Computed values

Q: What does r2SCAN give for F15K8Tl3Zn2 in No. 107?
A: The atomic volume is 18 Å^3/atom.

Task: estimate the r2SCAN result for C2Sc3Ti in No. 164.
Answer: atomic volume 16 Å^3/atom